NiPd3AgCuIn2 [Pm] was studied in SevenNet-0 (machine-learned potential), where its energy of mixing from Ni4AgCuIn2 and Pd4AgCuIn2 in the Pm structure equals 14.47 meV/atom.
Sb at the Nb position in Nb2CN [P-6m2, No. 187] (25% Sb) was studied in revTPSS, where its density of states within about 0.4 eV of the Fermi level equals 0.441 states/eV per atom.